Computed values

[HSE06 on r2SCAN geometries] low-density a-InGaZnO4 (ρ = 4.75 g/cm³), Ga atom (bonded to 4 O; 3.29 Å from the defect) at an O vacancy holding two H (charge +2; as one H on metal and a hydroxyl; the missing O was bonded to 2 In and 1 Ga; nearest metals Ga at 1.7 Å, In at 2.0 Å, In at 2.4 Å, Ga at 3.3 Å and Zn at 3.8 Å) (remark: such values missed their lab check; a learned potential made the glass): C_Q(⁷¹Ga) = 34.7 MHz